Crystal & Space group & Case & Functional & Remark & Result \\
\hline
Cr6FeCoB4 & No. 38 & (001) plane strained biaxially by -0.8% & PET-OMat-S (machine-learned potential) & - & volume 9 Å3/atom \\
C6H4S4 & No. 14 & - & r²SCAN+D3(BJ) & doubtful & electron band mass 1.33 m₀ \\
Mg2Pb3Se3S2 & No. 44 & uniaxial strain ∥ [100]: -1.5% & GGA-PBEsol & - & directionally averaged hole effective mass (harmonic mean) 0.290 m₀; strain energy 1.332 meV per atom; uniaxial stress σ (positive in tension) -1.142 GPa \\
GaSeS & No. 2 & - & rVV10 & - & theoretical minimum direct band gap 0.689 eV \\
CsInSe2 & No. 15 & - & r²SCAN & - & crystallographic density D_x 4.372 g/cm3; average nearest-neighbor distance 2.901 Å; lattice constant a 8.294 Å; unit-cell edge length b 12.43 Å; lattice constant c 6.663 Å; β (conventional cell) 116.2 ° \\
NbCo2 & No. 194 & biaxially strained by +1.6% in the (0001) plane, cell otherwise fixed & PBEsol+DMFT & - & largest paramagnetic-state d-shell local moment at long times 0.376 Bohr magnetons; maximum instantaneous local moment of a d shell 1.758 Bohr magnetons; effective mass enhancement 1.460 \\
ordered Zr0.5Ti3.5AuAg & No. 107 & - & GGA-PBEsol & - & theoretical band gap E_g 0.0 eV \\
Hf2Ti2BiSb & I4mm & - & GGA-PBEsol & - & ΔE_f -0.4 eV/atom \\